{"compound": "ScZr12Zn3", "space_group": "P4/mmm", "system": "W substitutional on Zr (W_Zr) (site 3 of 5), substitution level 1/24", "method": "r2SCAN", "a-axis length [angstrom]": 4.407, "lattice constant c [angstrom]": 17.26, "mean dopant–neighbour distance over the 12 closest atoms [angstrom]": 2.998, "change in cell volume per atom [%]": -1.155}
{"compound": "NbRh", "space_group": "P4/mmm", "system": "W substitutional on Nb (W_Nb), x_W = 6.25%", "method": "r2SCAN", "a-axis length [angstrom]": 2.846, "lattice constant c [angstrom]": 3.849, "mean dopant–neighbour distance over the 12 closest atoms [angstrom]": 2.762, "change in cell volume per atom [%]": -0.337}
{"compound": "YRh3Cu2", "space_group": "P6/mmm", "system": "La substitutional on Y (La_Y), substitution level 1/6", "method": "r2SCAN", "a-axis length [angstrom]": 5.235, "lattice constant c [angstrom]": 4.026, "mean dopant–neighbour distance over the 18 closest atoms [angstrom]": 3.237, "change in cell volume per atom [%]": 0.738}
{"compound": "Cu2SnSSe2", "space_group": "Cm", "method": "PBEsol", "a-axis length [angstrom]": 6.784, "length of lattice vector b [angstrom]": 11.80, "lattice constant c [angstrom]": 6.495}
{"compound": "InSn3Te4", "space_group": "P4/mmm", "method": "r2SCAN", "a-axis length [angstrom]": 4.472, "lattice constant c [angstrom]": 12.74}
{"compound": "Ti2Ta2Ru3Cu", "space_group": "R3m", "system": "Ag substitutional on Cu (Ag_Cu), substitution level 1/4", "method": "r2SCAN", "a-axis length [angstrom]": 4.407, "lattice constant c [angstrom]": 21.65, "mean dopant–neighbour distance over the 8 closest atoms [angstrom]": 2.746, "change in cell volume per atom [%]": 1.058}
{"compound": "GaN", "system": "Cl substitutional on N (Cl_N), x_Cl = 5.56%", "method": "r2SCAN", "a-axis length [angstrom]": 3.234, "lattice constant c [angstrom]": 5.310, "mean dopant–neighbour distance over the 4 closest atoms [angstrom]": 2.445, "change in cell volume per atom [%]": 5.716}
{"compound": "Nb2CrFe3", "space_group": "R-3m", "system": "Sb substitutional on Cr (Sb_Cr), substitution level 1/4", "method": "PBEsol", "a-axis length [angstrom]": 4.837, "lattice constant c [angstrom]": 11.56, "mean dopant–neighbour distance over the 6 closest atoms [angstrom]": 2.514, "change in cell volume per atom [%]": 3.500}
{"compound": "ordered Mg0.375Zn0.625O", "space_group": "Fmm2", "system": "Cu substitutional on Mg (Cu_Mg) (site 2 of 2), substitution level 1/6", "method": "r²SCAN+D3(BJ)", "a-axis length [angstrom]": 6.919, "length of lattice vector b [angstrom]": 8.571, "lattice constant c [angstrom]": 11.93, "mean dopant–neighbour distance over the 5 closest atoms [angstrom]": 2.034, "change in cell volume per atom [%]": -0.051}
{"compound": "Ir3Ge", "space_group": "I4/mcm", "method": "r2SCAN", "a-axis length [angstrom]": 5.282, "lattice constant c [angstrom]": 8.184}
{"compound": "ScHfN", "space_group": "P3m1", "method": "r2SCAN", "a-axis length [angstrom]": 3.221, "lattice constant c [angstrom]": 5.263}
{"compound": "rock-salt ZnO", "space_group": "Fm-3m", "method": "r2SCAN", "a-axis length [angstrom]": 4.267, "experiment": "a = 4.28 Å (rock-salt (NaCl), metastable, retained after pressure release, energy-dispersive X-ray diffraction)"}